Calculated properties

formula & system & theory & remark & migration barrier E_m [eV] & migration volume (positive if pressure raises the barrier) [Å^3] & lowest slope of migration energy vs. tensile biaxial strain in the (001) plane among hop orientations [meV/%] & strain derivative of the migration barrier for biaxial strain in the (001) plane (tensile positive), maximum over orientations [meV/%] & lowest (signed) strain coefficient of the migration energy among orientations, under uniaxial tension along [110] [meV/%] & upper limit over orientations of the slope of hopping barrier versus tensile strain, uniaxial loading along [110] [meV/%] \\
\hline
zinc-blende SiGe & interstitial Zr (Zr_i) diffusion, an ordered alloy, path: the lowest for long-range travel, charge +1 & r2SCAN & a change of spin could lower the barrier; not checked against measurements & 2.32 & 10.1 & -70 & -67 & -90 & 26 \\